Task: estimate the r²SCAN result for rhombohedral VCrAlC (R3m, rhombohedral).
Answer: states at the Fermi level 0.55 per eV per atom